At the PBE0@PBE level, Li5SbO (space group F-43m) shows a calculated band gap of 2.1 eV. According to DFT-PBEsol, TaReS3Te (space group P3m1) has a calculated band gap of 0.0 eV. According to DFT-PBE, SnReSe4 (space group P2/m, #10) (at a pressure of 0.5 GPa) has a calculated band gap of 0.0 eV. At the DFT (LDA) level, Ga2AlAs3 (space group I-4m2, #119) shows a calculated band gap of 0.7 eV. In experiments on SrSnO3 (perovskite, Pnma) at ambient pressure, the optical gap is 4.06 eV. At the B3LYP level, cubic SrSnO3 (space group Pm-3m) (at 5 GPa) shows a calculated band gap of 3.4 eV. Measurements on HfO2 (phase not stated) find a band gap of 5.68 eV. According to PBE0, HfO2 (space group P42/nmc, #137) has a calculated band gap of 7.1 eV. At the DFT-PBEsol level, ordered CdS0.5Se0.5 (space group P4/mmm, #123) (+0.8% uniaxial deformation along [001]) shows a calculated band gap of 0.0 eV. At the DFT (r2SCAN) level, PdCo2Si6 (space group P-3m1, #164) shows a calculated band gap of 0.0 eV. At the PBEsol+SOC level, BaMg4La (space group F-43m) shows a calculated band gap of 0.0 eV. According to DFT-PBEsol, Au3PS4 (space group Pmn21, #31) has a calculated band gap of 0.8 eV. According to PBE+D3(BJ), CaZn4Cu (space group Cmmm) (+1.5% biaxial strain in the (001) plane) has a calculated band gap of 0.0 eV. According to DFT (LDA), a sheet of SnS (-0.75% biaxial strain in its plane) has a calculated band gap of 1.2 eV.